First-principles data

## silver magnesium fluoride (Ag2MgF4) (I4/mmm)
rev-vdW-DF2 results
net magnetic moment: 0.0 μB/atom

## barium gadolinium niobium oxide (Ba2GdNbO6) (I4/m)
r²SCAN results
formation energy: -3.3 eV/atom

## ZnTeO4 (P21/c)
HSE results
calculated least direct gap: 2.51 eV

## iridium beryllium tin boride (Ir6BeSn5B) (P-62m), H_i
r²SCAN results
binding energy of one added H atom: -0.82 eV
volume that one added H atom takes up: 6.4 Å³
change of the cell's net moment with one H atom added: 0.00 μB

## potassium hafnium nitride (KHf2N3) (P-3m1)
r²SCAN+rVV10 results
volume: 14 Å³/atom

## (10-12) twin grain boundary of ruthenium with two B impurity atoms
PBE results
boundary energy: -0.265 J/m²
work of separation: 4.81 J/m²
embrittling potency: 0.727 eV per solute

## AlMoB MAB phase
GGA-PBE results
net magnetic moment: 0.0 μB/atom

## Hf2Tl (P4/nmm)
r²SCAN+rVV10 results
formation energy: 0.1 eV/atom

## GeO2 doped to 10^19.3 cm⁻³ with gallium, grown at 1300 °C in 10^0 bar of hydrogen with the anion chemical potential a fraction 1 of the way from the anion-poor to the anion-rich limit, and subsequently annealed at 1100 °C
r²SCAN results
remark: hydrogen from H2 or its compound with the anion, whichever gives it the lower chemical potential
Fermi level at 300 K: 0.0544 eV
acceptor level: 0.112 eV
log10 of the compensating charge per cm³: 12.71
log10 of the solubility per cm³: 20.78
supersaturation: -0.997 eV

## cesium potassium bismuth chloride (Cs2KBiCl6) (P21/c)
G₀W₀@r²SCAN (with r²SCAN's spin-orbit coupling added) results
calculated least direct gap by G0W0 with spin-orbit coupling: 5.48 eV
calculated excess of the least direct gap over the band gap by G0W0 with spin-orbit coupling: 0.02 eV

## mercury thorium vanadium oxide (HgThV2O8) (I-4m2), (100) face
HSE06, with the vacuum from r²SCAN+rVV10 results
ionisation energy by HSE06: 8.53 eV
electron affinity by HSE06: 4.34 eV

## Cu2Pb3Si2S8 (C2)
r²SCAN+rVV10 results
density-of-states mass of the electrons: 1.08 mₑ
electron mass in the lightest direction: 0.51 mₑ
electron mass in the heaviest direction: 1.36 mₑ
electrons' distance to the next band at their edge: 0.71 eV
density-of-states mass of the holes: 5.00 mₑ
hole mass in the lightest direction: 1.43 mₑ